RPBE//rev-vdW-DF2 gives H2O2/Rh(111) with 1.9 acac nm⁻² preadsorbed (1.57 nm² cell, acac: acetylacetonate) (remark: the same calculation in rev-vdW-DF2 missed its lab check on clean surfaces; an adsorbed state may be short-lived) a chemisorption or physisorption energy (negative if bound) of -0.21 eV.
r²SCAN+rVV10 gives the band of the wag of OH2 bonded to Mg (mixed with the rock of OH2 bonded to Mg; skeletal bend at Si bonded to four O; one mode per cell) at the reacting site before the step Mg-O-H* + Hf(NMe2)4 → Mg-O-Hf(NMe2)3* + HNMe2 (earlier: MgCp2 binds at O-H and loses Cp as CpH, then H2O replaces the grafted group's Cp with OH, releasing CpH) on (101)-oriented alpha-cristobalite SiO2 with 4.9 Q3 Si-OH surface sites per nm² (cell area 1.6 nm²) (remark: other bonds also changed, which the equation doesn't show) a proportion of the band due to the named motion of 29 %.
PBEsol on HSE06 geometries predicts that the H_i–O_P center in zinc blende InP (charge +1, spin 1/2, about C3v symmetry, nucleus: In with 1 O at 2.39 Å, 3 P at 2.52 to 2.55 Å and 1 H at 2.70 Å, 2.7 Å from the atom with the most spin, mean of 3 alike) (remark: this charge is never the stable one) has a ∫(ρ↑ − ρ↓) dV over the atom's Voronoi cell of 0.027 electrons.
r²SCAN on HSE06 geometries predicts that the Te_P–Si_Ga center in 3C-GaP (charge +1, spin 1/2, about C3v symmetry, nucleus: P with 1 Si at 2.24 Å and 3 Ga at 2.37 to 2.39 Å, 2.24 Å from the atom with the most spin, mean of 3 alike) (remark: this charge is never the stable one; the isotropic part lacks core polarization) has an A_iso(³¹P) of 207 MHz and a ³¹P anisotropic hyperfine coupling constant b (A∥ = a + 2b) of 5.01 MHz.
PBEsol on HSE06 geometries gives the H_i–N_O center in theta-Al2O3 (space group No. 12) (charge +1, spin 1/2, on the O site with 3 Al at a mean 1.79 Å, about C1 symmetry, nucleus: Al with 3 O at 1.72 to 1.85 Å and 1 N at 1.82 Å, 1.82 Å from the atom with the most spin) (remark: this charge is never the stable one) an e²qQ/h of ²⁷Al of 12.9 MHz and a ∫(ρ↑ − ρ↓) dV over the atom's Voronoi cell of 0.006 electrons.
DFT-r2SCAN gives an O atom (bonded to 3 In and 1 Zn; 2.34 Å from the defect) at interstitial H (charge -1; as H on metal; nearest metals Zn at 1.7 Å, Zn at 2.0 Å, In at 2.0 Å, In at 2.8 Å and Zn at 3.3 Å) in amorphous indium zinc oxide with an atomic In:Zn ratio of 1:2 (remark: not checked against measurements; a learned potential made the glass; it may ionize in a larger cell; usually not the lowest form at this charge; without the cell's charged background, about 0.2 eV higher per unit of positive charge; with the core hole its sign may differ) an initial-state O 1s core-level shift (CLS) from the mean O binding energy in the defect-free film of -0.70 eV and a change in the atom's initial-state O 1s binding energy on introducing the defect of -0.53 eV.
r²SCAN+rVV10 predicts that SiMe3(NHSiMe3) adsorbed on bare monoclinic HfO2(001) (intact molecule, surface coverage 0.95 nm^-2) (remark: not checked against measurements; the surface is metastable, as it has a lower form; at best metastable, as a reacted form is lower in r2SCAN+rVV10; a bond of the surface opens) has an E_slab+ads − E_slab − E_ads,free of -1.58 eV.
r²SCAN+rVV10//rev-vdW-DF2 predicts that N2H4 adsorbed on Ir(111) precovered with 1.9 hfac per nm² (1.61 nm² cell, hfac: hexafluoroacetylacetonate) (remark: the same calculation in rev-vdW-DF2 missed its lab check on clean surfaces) has a chemisorption or physisorption energy (negative if bound) of -2.79 eV.
HSE06 ΔSCF on r²SCAN+rVV10 geometries predicts that a surface Si atom (bonded to 3 N, and to Cl of the adsorbate; 0.3 Å above the adsorbate-free surface's top heavy atom) beside intact adsorbed SiH2Cl2 on bare β-Si3N4(10-10) (coverage 0.76 per nm²) (remark: its lab check passed, but had no case like this; at best metastable, as a reacted form is lower) has a binding energy E_b of the silicon 2p3/2 level with respect to the vacuum level of the surface without adsorbates (calibrated to one measured line) of 108.39 eV and a Si 2p3/2 binding energy shift relative to the substrate peak of 0.95 eV.
rev-vdW-DF2 predicts that Ti(0001) with subsurface interstitial O (1.9 O/nm², most stable site at a depth of 2.15–4.3 Å) (remark: magnetic, but relaxed without spin) has a lowest of the three O normal-mode frequencies in a rigid host of 459 cm^-1, a middle of the three vibrational frequencies of O (host atoms fixed) of 460 cm^-1 and a highest of the three vibrational frequencies of O (host atoms fixed) of 483 cm^-1.
rev-vdW-DF2 gives paired Nb_Mo and C_S substitutionals at adjacent sites in free-standing monolayer 2H-MoS2 (remark: such values missed their lab check) a (-1/-2) thermodynamic transition level above the valence band edge of 2.30 eV, a (-1/-2) thermodynamic transition level below the conduction band edge of -0.58 eV and a (-1/-2) charge transition level relative to the vacuum level of -3.86 eV.
DFT-r2SCAN predicts that aluminum on the hafnium site near the interface of a-HfO2 on a-Al2O3 (site in the amorphous HfO2 film, 2.2 Å off interface 2, CN = 6 (O)) (remark: one site in one model; shallow levels aren't counted) has an equilibrium charge state for E_F = E_VBM of a-HfO2 of 1 e and a most stable charge state when E_F lies at the CBM of a-HfO2 of -1 e.
r²SCAN ΔSCF on r²SCAN+rVV10 geometries predicts that a Br atom (bonded to H, and to Ga of the surface) of intact adsorbed HBr on bare GaN(10-10) (coverage 1.01 per nm²) (remark: not checked against measurements; at best metastable, as a reacted form is lower) has a chemical shift ΔE_b of the bromine 3d5/2 binding energy relative to bromine bonded to hydrogen in HBr vapour of -0.75 eV, a Br 3d5/2 CLS in the initial-state approximation, relative to Br bonded to H in isolated HBr molecules of 1.48 eV and a core-hole screening part of the Br 3d5/2 CLS relative to Br bonded to H in an isolated HBr molecule of -2.23 eV.
DFT-PBEsol gives the polar Pca2₁ phase of Hf0.5Zr0.5O2 with 6.25 cat.% Mg and compensating vacancies on 3.12% of O sites (biaxially strained (0%) (111) film, single Hf15Zr15Mg2O62 SQS, coherent polarization reversal, O-crossing path through Pbcm (cation planes traversed)) (remark: not checked against measurements) an energy barrier to polarisation reversal, ΔE_b of 159.6 meV per formula unit, an end-point energy difference of the switching path (final minus initial) at fixed dopant arrangement of 17.5 meV per formula unit and a P_s = ΔP/2 along the c axis of 68.9 μC/cm².
DD-r²SCAN predicts that the Pt_Si–As_Si center in diamond cubic Si (net magnetization 0 μB (q = +1), 1 μB (q = 0)) has a (+1/0) thermodynamic transition level above the valence band edge of 0.56 eV and a (+1/0) thermodynamic transition level below the conduction band edge of 0.58 eV.
ωB97X-D3(BJ) gives the prereaction complex for gas-phase formation of Ga(CH3)(NH2)2 and CH4 from Ga(CH3)2(NH2) and NH3 by protonolysis (total electron spin 0) a Ga–C distance (bond broken in the reaction) of 1.98 Å, a MBO(Ga–C) for the bond broken during the reaction of 1.04, a H–N distance (bond broken in the reaction) of 1.01 Å, a MBO(H–N) for the bond broken during the reaction of 0.97, a Ga-N internuclear distance for the bond formed in going from reactants to products of 2.18 Å and a Mayer bond order of the Ga–N bond formed in the reaction of 0.37.
r²SCAN molecular dynamics gives one impact of a neutral 25 eV H atom on bare TiN(100) (incident along the normal, on a line that passes 1.08 Å from N at the top and 1.12 Å from Ti 0.2 Å below the top, slab at 0 K, depths below the host's highest atom, negative above it) (remark: the total energy wasn't well conserved; one trajectory, not a mean; leaves out the loss to the electrons, which may be larger) a lattice kinetic energy of the slab at time 5.7 fs of 0.11 eV, a lattice kinetic energy of the slab at time 6.8 fs of 0.17 eV, a lattice kinetic energy of the slab at time 19.5 fs of 1.88 eV, a lattice kinetic energy of the slab at time 25.6 fs of 3.36 eV, a lattice kinetic energy of the slab at time 33.3 fs of 4.42 eV and a lattice kinetic energy of the slab at time 49.1 fs of 4.01 eV.
RPBE//rev-vdW-DF2 predicts that the conversion of surface-bound NiCl2 and BH2 into surface-bound NiCl and BH2Cl on Ni(111) (remark: this method puts whole depositions too far uphill) has a reaction energy at infinite separation of the adsorbed species of 0.38 eV.
DFT-PBEsol gives the band of the bend of OH bonded to Ga (the higher in wavenumber of 2 such; one mode per cell) at the reacting site before the step O-H* + SiMe3(NMe2) → O-SiMe3* + HNMe2 on amorphous InGaZnO4 with 6.9 OH per nm² (1.2 nm² cell) (remark: such values missed their lab check in r2SCAN+rVV10; one small patch, and a learned potential made the glass) a ν̃_harm of 1018 cm^-1.
ωB97M-V/SMD//B3LYP-D4 gives Si–O bond cleavage by HF in the low-k organosilicate cluster model Si(CH3)(OH)2-OSiH3 in aqueous solution (6 additional explicit H₂O, etchant at 1 mol L⁻¹, associative reaction path) (remark: this method missed its lab check) a ΔG of the reactant complex vs. separated reactants (25 °C) of 20.9 kJ mol⁻¹, a Gibbs free energy of the first transition state (Si-F bond formation) relative to the separated reactants at 25 °C of 62.3 kJ mol⁻¹, a Gibbs free energy of the intermediate (adduct) relative to the separated reactants at 25 °C of 49.6 kJ mol⁻¹, a ΔG(TS2, Si–O cleavage + H transfer) vs. separated reactants at 25 °C of 55.7 kJ mol⁻¹ and a relative free energy of the product complex (PC) at 25 °C, with the sum of the isolated reactants set to zero of 11.8 kJ mol⁻¹.
PBE0-D3(BJ)//ωB97X-D3(BJ) predicts that the gas-phase dissociative ionization e⁻ + WCl5(NHtBu) → WCl4(NHtBu)⁺ + Cl + 2 e⁻ (remark: not checked against measurements) has a thermodynamic threshold energy at 0 K of 9.82 eV.
DFT (LDA) gives zinc blende Zn0.67Mg0.33O with Zr on 2.08% of the cation sites and compensating vacancies on 2.08% of the cation sites (stress-free, one quasi-random Zn30Mg16ZrO48 cell) (remark: not checked against measurements) a unit-cell parameter a of 4.510 Å.
ωB97M-V/C-PCM//B3LYP-D4 gives the B-O bond-breaking reaction of water with the borosilicate glass model B(OH)2-OSi(OH)3 in aqueous solution (pure water, 6 explicit water molecules added, via the associative pathway) (remark: this method missed its lab check; in ωB97M-V/SMD it lies below a neighboring minimum, so is no barrier from that side) a TS2 free energy referenced to the free reactants (H-transfer step, T = 25 °C) of 31.6 kJ mol⁻¹ and a Gibbs free energy change at 25 °C on going from the separated reactants to transition state 4 (breaking of the B-O bond) of 42.0 kJ mol⁻¹.
HSE06 on r²SCAN geometries gives P on Si's site at the C core of the Lomer edge dislocation in SiC (space group No. 216) (Burgers vector 1/2⟨110⟩, line along ⟨110⟩, glide plane (001), core structure: 5/7 ring, one defect per 12.3 Å of line) (remark: the same calculation in r2SCAN missed its lab check in Si; the crystal between the cell's cores is strongly sheared) a defect–dislocation interaction energy at defect charge q = +1, with attraction counted as positive of 0.69 eV.
r²SCAN with semicore states gives an In atom (bonded to 5 O at 2.09 to 2.36 Å) in amorphous In-Ga-Zn-O (In:Ga:Zn = 5:1:6) (defect-free quenched configuration #6) (remark: such values missed their lab check, which had only other elements; a learned potential made the glass) a quadrupole coupling constant C_Q of ¹¹⁵In of -203 MHz.
LC-ωPBE-D3(BJ)/SMD//B3LYP-D4 gives the aqueous cleavage of the Si-N bond of Si(NH2)2(OH)-NHSiH3 (a cluster model of silicon nitride) by acid hydrolysis with H3O⁺ (6 further explicit waters, etchant at 1 mol/L, associative path) (remark: this method missed its lab check; in ωB97M-V/SMD it lies below a neighboring minimum, so is no barrier from that side) a Gibbs energy ΔG of transition state 3 (involving 2 hydrogen transfers) at 25 °C referenced to the reactants at infinite separation of -24.1 kJ mol⁻¹ and a Gibbs energy ΔG of the 2-fold H-transfer transition state TS4 referenced to the separate reactants at 25 °C of -35.4 kJ mol⁻¹.
rev-vdW-DF2//r²SCAN+rVV10 gives the etch step *RuO3 + *O → RuO4(g) (the Ru is an adatom, and takes O from the terrace) on Ru(10-10) with 1.1 O/nm² on the terrace (0.92 nm² surface cell) (remark: not checked against measurements; a higher saddle may lie on the way; its electronic state is in doubt; r2SCAN+rVV10's magnetism here may be an artefact; the saddle may be that of another motion) an activation energy of 0.66 eV, a reverse barrier from the adsorbed products of 0.54 eV and an overall activation energy with desorption included, taken as the largest climb from any state to a later one of 7.25 eV.
HISS gives a Li_C center in diamond (C) (net magnetization 1 μB (q = -2), 0 μB (q = -3)) (remark: an unsure charge correction; this method missed its lab check) a (-2/-3) thermodynamic transition level above the valence band edge of 4.70 eV and a (-2/-3) thermodynamic transition level below the conduction band edge of 1.32 eV.
DFT-PBEsol predicts that ZnO with 8.33% cation-site Sc doping compensated by 4.17% cation-site vacancies in the layered-hexagonal (h-BN-type) phase, layers held planar (zero stress, one Zn42Sc4O48 special quasirandom structure (SQS)) (remark: the same calculation in HSE06 missed its lab check) has a computed electronic band gap (counting any defect levels) of 1.2 eV.
DFT-PBEsol gives the solute Au on the (111) surface of Cu (space group Fm-3m) (unreconstructed, with the A step (close-packed, with a square microfacet), on the vicinal (557) surface with terraces 12.4 Å wide, one Au per 7.6 Å of step, with Au as an adatom on the terrace, in an fcc hollow) (remark: converged only to about 0.04 eV) a WF shift vs. the pristine surface of -0.12 eV.
DFT-HSE06 gives an O atom (bonded to 3 Si at 1.74 to 1.97 Å; 2.3 Å from the defect's centre; 1.4 Å into the amorphous SiO2 from the interface at the N face (000-1) of GaN) at an O vacancy (charge 0; 2.7 Å into the amorphous SiO2 from the interface at the N face (000-1) of GaN) in a stack of SiO2 on the polar faces of GaN (remark: one small model of the interface) a ground-state IAO charge of O of -0.82 e.
PBE0-D3(BJ)//ωB97X-D3(BJ) gives the product complex of the gas-phase protolysis InFI2 + HI → InI3 + HF (singlet) (remark: not checked against measurements) a ΔH_298 with respect to the isolated reactants of -115.8 kJ mol⁻¹.